First-principles data

When V2Cu intermetallic (#11) is calculated with PET-MAD-S 1.6 (machine-learned potential), the energy of formation is 0.04 eV/atom. When the platinum nickel germanide PtNiGe2 (#26) is calculated with HSE, the energy of formation is -0.47 eV/atom. When PtAg intermetallic (#164) is calculated with r²SCAN+SOC, the energy of formation is 0.00 eV/atom. We ran RPA@r²SCAN on the niobium tantalum carbide NbTa2C2 (#166) and found that its energy of formation is -0.70 eV/atom. We ran PET-OMAD-S (machine-learned potential) on LaPtGa3 intermetallic (#107) and found that its energy of formation is -0.84 eV/atom. We ran PBEsol+SOC on PbCd2STe2 (#156) and found that its energy of formation is -0.33 eV/atom. When Pd2Sn2Se5S (#8) is calculated with DFT-LDA (remark: doubtful: it includes the strain energy of another functional's geometry), the energy of formation is -0.29 eV/atom. We ran GGA-PBEsol on ordered Ge0.4375Si0.5625 (#156) and found that its energy of formation is 0.02 eV/atom. When PdAuNiIn intermetallic (#47) is calculated with DFT-LDA (remark: doubtful: it includes the strain energy of another functional's geometry), the energy of formation is -0.26 eV/atom. We ran PBEsol+D3(BJ) on SrCdS2O8 (#148) and found that its energy of formation is -1.97 eV/atom. When Hf2V2CN2 (#44) is calculated with r²SCAN, the energy of formation is -1.09 eV/atom. When BaRh3Sn2 intermetallic (#191) is calculated with r²SCAN+SOC, the energy of formation is -0.59 eV/atom. When K2Pt3Te4 (Fmmm) is calculated with GGA-PBEsol, the energy of formation is -0.53 eV/atom. When HfSnSe2Te2 (C2/m) is calculated with optB88-vdW, the energy of formation is -0.68 eV/atom. When WMo2C3 (Amm2) is calculated with PET-OMat-S (machine-learned potential), the energy of formation is -0.20 eV/atom. When the strontium rhodium phosphide SrRh2P2 (#154) is calculated with r²SCAN, the energy of formation is -1.11 eV/atom.